DFT results

- gas-phase protolysis RhCp(CO)2 + CH3C(O)OH → Rh(CH3C(O)O)(CO)2 + CpH: PW6B95-D3(BJ)//ωB97X-D3(BJ) (remark: the same calculation in ωB97M-V missed its lab check on activation energies; part of the path wasn't followed, so the barrier may be higher) activation enthalpy at 298 K (from separated reactants, singlet path) 97.8 kJ/mol
- cubic TiSrO3 in Pm-3m, No. 221, Ba dopant on a Sr site (Ba_{Sr}): DD-RSH-CAM (remark: this charge state isn't settled) distance from the Ba atom to its nearest neighbour, O (charge +2) 2.52 Å, displacement of the Ba atom from the lattice site (charge +2) 0.10 Å